{"compound": "Ta4SnC2As", "space_group": "P-6m2", "method": "PET-MAD-S 1.6 (machine-learned potential)", "remark": "without LO-TO splitting", "top zone-centre optical mode [cm-1]": 561}
{"compound": "Cd2HgS2Se", "space_group": "I-4m2", "system": "neutral Hg-on-Cd antisite (Hg_Cd), 30-atom cell, from the pure elements", "method": "r²SCAN", "defect formation enthalpy ΔH_f [eV]": 1.1}
{"compound": "Bi2SSeI2", "space_group": "Pm", "system": "2D form, 3 layers", "method": "LDA", "remark": "doubtful", "E_vac − E_VBM [eV]": 6.0}
{"compound": "Ti2NbCo6Al3", "space_group": "Pmm2", "system": "Mg substituting for Ti (next to 4 Al and 8 Co), 1 in 8", "method": "r²SCAN", "electronic density of states near the Fermi level (within about 0.4 eV) [states/eV per atom]": 0.637}
{"compound": "YB6", "space_group": "Pm-3m", "system": "(110) surface, 11.5 Å film", "method": "GGA-PBEsol", "WF [eV]": 5.2, "expt.": "YB6 (Pm-3m): work function 2.22 eV (Richardson work function, thermionic emission)"}
{"compound": "NbNi8", "system": "film, in (100) orientation,, about 11 Å thick ({110} on the underlying cubic axes)", "method": "r²SCAN", "magnetization M [μB per atom]": 0.4}
{"compound": "MgAl2Se4", "space_group": "I-4", "system": "neutral Mg vacancy, 35-atom cell", "method": "r²SCAN", "avg. 1NN radial relaxation around the defect (+ outward, − inward) [Å]": -0.145, "greatest distance moved by any host atom [Å]": 0.159}
{"compound": "GeSSe", "space_group": "Pccm", "method": "MN15-L", "hole effective mass (harmonic mean over directions) [mₑ]": 2.397}
{"compound": "La8As3PS4", "space_group": "R-3m", "system": "neutral As self-interstitial (As_i), 32-atom cell, from the pure elements", "method": "r²SCAN", "remark": "doubtful: a label or description may not fit the structure that was computed", "defect formation enthalpy ΔH_f [eV]": 1.4}
{"compound": "ordered RuGe0.2Si0.8", "space_group": "P4/mmm", "system": "(110) surface, 8.3 Å film", "method": "r²SCAN", "surface energy σ [J m⁻²]": 1.7}
{"compound": "Ge3STe2", "space_group": "P1", "system": "neutral Te vacancy (V_Te) (site 2 of 4), 48-atom cell, from the pure elements", "method": "BEEF-vdW", "remark": "doubtful: it includes the strain energy of another functional's geometry", "defect formation enthalpy ΔH_f [eV]": 0.9}
{"compound": "LiFePb2O6", "space_group": "C2/c", "method": "PBEsol+DMFT", "remark": "not the ground state", "largest screened d-shell local moment in the paramagnetic phase [μB]": 4.704, "largest unscreened (instantaneous) d-shell local moment [μB]": 4.732}
{"compound": "LaNiCuSi2", "space_group": "I-4m2", "method": "r²SCAN", "electronic density of states near the Fermi level (within about 0.2 eV) [states/eV per atom]": 0.424}
{"compound": "Ba2LaTaO6", "space_group": "R-3", "system": "Ta-site Ir (Ir_Ta), 1 in 4", "method": "GGA-PBEsol", "total spin magnetic moment of the cell [μB]": 2, "largest atomic spin magnetic moment [μB]": 0.932}
{"compound": "ZrAuAl2", "space_group": "P4/mmm", "system": "neutral Al-on-Au antisite (Al_Au), 32-atom cell", "method": "r2SCAN+D3(BJ)+SOC", "electronic density of states near the Fermi level (within about 0.4 eV) [states/eV per atom]": 0.344}
{"compound": "KCrOsO6", "space_group": "P312", "method": "HSEsol", "remark": "not the ground state", "magnetization M [μB per atom]": 0.3}
{"compound": "Sc4ZrRu5", "space_group": "P4/mmm", "system": "(101) surface, 12.5 Å film", "method": "GGA-PBEsol", "WF [eV]": 3.6}
{"compound": "Y3PSe2", "space_group": "P-3m1", "method": "HSE06", "remark": "doubtful: it includes the strain energy of another functional's geometry", "ΔE_f [eV atom⁻¹]": -2.0}
{"compound": "Au5Ag4In6", "space_group": "Cm", "system": "In-site Ge (Ge_In) (site 1 of 6), 1 in 18", "method": "GGA-PBEsol", "unit-cell edge length a [Å]": 7.747, "b lattice parameter [Å]": 4.466, "cell length c [Å]": 19.03, "⟨d⟩ from the doped site to its 10 NNs [Å]": 2.998, "volume change per atom [%]": -0.688}
{"compound": "Zr2ZnGa3", "space_group": "R-3m", "method": "r²SCAN", "electronic density of states near the Fermi level (within about 0.4 eV) [states/eV per atom]": 0.439}
{"compound": "Ni2SiO4", "space_group": "Fd-3m", "system": "Ti substituting for Si, 1 in 4", "method": "r²SCAN", "substitution energy [eV]": -1.0}
{"compound": "Ag2Hg6BiSbO12", "space_group": "R-3", "method": "SevenNet-l3i5+D3(BJ) (machine-learned potential)", "ΔE_f [eV atom⁻¹]": -0.6}
{"compound": "CoNi3Cu2", "space_group": "Pmn2_1", "system": "(100) surface, 7.4 Å film", "method": "HSE06", "electronic density of states near the Fermi level (within about 0.2 eV) [states/eV per atom]": 0.276, "near-E_F spin polarization [%]": 4.09, "largest atomic spin magnetic moment [μB]": 2.113}
{"compound": "Hf4FeP", "space_group": "P4/mcc", "system": "P-site C (C_P), 1 in 4", "method": "PBEsol+DMFT", "largest screened d-shell local moment in the paramagnetic phase [μB]": 0.241, "largest unscreened (instantaneous) d-shell local moment [μB]": 1.730}